{"formula": "Ag3Cu3Sn2", "sg": "No. 6", "case": "+3% biaxial strain in (001), no Poisson relaxation", "xc": "DFT-PBEsol", "DOS near EF (about ±0.2 eV) [states/eV per atom]": 0.298, "mean biaxial stress (tension positive) [GPa]": 5.997}
{"formula": "ordered Ge0.5Si0.5O2", "sg": "No. 4", "case": "+3% axial strain along [100] at fixed cross-section", "xc": "HSE06@PBE", "calculated electronic band gap [eV]": 5.88}
{"formula": "NiW", "sg": "No. 123", "case": "+1.6% biaxial strain in (001), no Poisson relaxation", "xc": "DFT (LDA)", "DOS near EF (about ±0.2 eV) [states/eV per atom]": 0.866, "Fermi-surface average of vF [10⁵ m/s]": 4.250, "E_strained − E_unstrained [meV/atom]": 15.24, "mean biaxial stress (tension positive) [GPa]": 11.71}
{"formula": "ordered Ge0.75Si0.25", "sg": "No. 156", "case": "uniaxially strained by +1.2% along [1-100]", "xc": "PET-OMAD-S (machine-learned potential)", "mean atomic volume [A^3/atom]": 22.1}
{"formula": "O5TiW", "sg": "No. 6", "xc": "DFT-PBE", "mh* (harmonic average over directions) [m_e]": 1.912}
{"formula": "AlAsB2P2", "sg": "No. 156", "case": "+2.4% axial strain along [0001] at fixed cross-section", "xc": "DFT-PBE", "E_strained − E_unstrained [meV/atom]": 7.302, "uniaxial stress (+ tensile, − compressive) [GPa]": 6.456}
{"formula": "SSeW", "case": "isolated sheet, εyy = +3%, other strain components zero, y in-plane and ⊥ shortest lattice vector", "xc": "Stillinger-Weber (force field)", "remark": "without LO-TO splitting", "ω_max(Γ) [cm⁻¹]": 460}
{"formula": "ScB3P4", "sg": "R3m", "case": "at 3 GPa", "xc": "GFN1-xTB (tight binding)", "DOS near EF (about ±0.2 eV) [states/eV per atom]": 1.171}
{"formula": "C4Hf3Mo", "sg": "No. 166", "case": "+0.75% (0001) biaxial strain", "xc": "DFT-PBEsol", "DOS near EF (about ±0.2 eV) [states/eV per atom]": 0.221, "E_strained − E_unstrained [meV/atom]": 2.285, "mean biaxial stress (tension positive) [GPa]": 4.129}
{"formula": "Ag2Cl3", "sg": "R-3c", "xc": "SevenNet-0 (machine-learned potential)", "ΔHf [eV per atom]": -0.49}
{"formula": "Mo2VZr", "sg": "No. 10", "xc": "DFT-r2SCAN", "remark": "without LO-TO splitting", "ω_max(Γ) [cm⁻¹]": 269}
{"formula": "LaCo2Si", "sg": "R-3m", "xc": "DFT-PBEsol", "mean atomic volume [A^3/atom]": 16.7}
{"formula": "ordered GaSe0.625S0.375", "sg": "No. 156", "xc": "SevenNet-0+D3(BJ) (machine-learned potential)", "G_VRH [GPa]": 13.72, "VRH-averaged elastic modulus E [GPa]": 35.29, "c11 [GPa]": 73.44, "c12 [GPa]": 28.54, "c13 [GPa]": 7.02, "c33 [GPa]": 37.44}
{"formula": "BiTlSe2", "sg": "R-3m", "xc": "RPBE", "mean atomic volume [A^3/atom]": 33.1}
{"formula": "MoReS8W2", "sg": "No. 44", "xc": "optB88-vdW", "ΔHf [eV per atom]": -0.91}
{"formula": "Fe2CoPd", "sg": "Pmmm", "xc": "DFT (LDA)", "net magnetization [μ_B/atom]": 1.79}
{"formula": "ordered Mg0.5Zn0.5Cu3", "sg": "No. 123", "case": "+1.6% (110) biaxial strain", "xc": "r2SCAN+D4", "DOS near EF (about ±0.2 eV) [states/eV per atom]": 0.285}
{"formula": "Nb3W3C5", "sg": "Cm", "case": "+2.4% uniaxial strain along [100]", "xc": "TPSS", "DOS near EF (about ±0.4 eV) [states/eV per atom]": 0.410}
{"formula": "Al2C4Ti3W3", "sg": "No. 156", "xc": "r2SCAN+SOC", "remark": "doubtful: it includes the strain energy of another functional's geometry", "ΔHf [eV per atom]": -0.47}
{"formula": "C15 CaPd2", "sg": "No. 227", "case": "at a pressure of 8 GPa", "xc": "MACE-MPA-0 (machine-learned potential)", "remark": "without LO-TO splitting", "ω_max(Γ) [cm⁻¹]": 264}
{"formula": "delafossite CoO2Pd", "sg": "No. 166", "case": "uniaxially strained by -4.5% along [1-100]", "xc": "DFT-PBEsol", "mean atomic volume [A^3/atom]": 9.9}
{"formula": "Ti4Si3Ge", "sg": "Cmmm", "xc": "DFT-r2SCAN", "DOS near EF (about ±0.2 eV) [states/eV per atom]": 0.491}
{"formula": "InSe", "sg": "No. 58", "xc": "DFT-PBEsol", "remark": "without LO-TO splitting", "ω_max(Γ) [cm⁻¹]": 223, "observed": "InSe (γ (3R), R3m): highest zone-centre phonon 225 cm⁻¹ (single crystal, A1 nonpolar mode, Raman scattering)"}
{"formula": "tetragonal PbTiO3", "sg": "P4mm", "case": "+2.4% biaxial strain in the (100) plane", "xc": "GW (G0W0@PBE)", "calculated electronic band gap [eV]": 3.29}